near-interface oxygen vacancy in a-SiO$_{2}$/a-InGaZnO$_{4}$, structural model 2, d = 6.6 Å from interface 1 into a-InGaZnO$_{4}$, first shell 3 Ga / 1 In by r2SCAN (remark: one site in one model; shallow levels aren't counted; a nearby site is lower; a lower state of another sort isn't counted; a lower structure may be missing) => stable charge state q at E$_{F}$ = E$_{V}$ (amorphous InGaZnO$_{4}$) 2 e, stable charge q with the Fermi energy at the amorphous InGaZnO$_{4}$ conduction-band edge 0.00 e
N on O's site near the interface of amorphous Al2O3 on amorphous InGaZnO4, 2.5 Å into the amorphous InGaZnO4 from interface 1 by HSE06 (remark: one site in one model; shallow levels aren't counted; a nearby site is lower; a lower state of another sort isn't counted; includes a wider rearrangement of the stack; its depth differs with its charge) => stable charge state q at E$_{F}$ = E$_{V}$ (amorphous InGaZnO$_{4}$) 3 e, stable charge q with the Fermi energy at the amorphous InGaZnO$_{4}$ conduction-band edge -1 e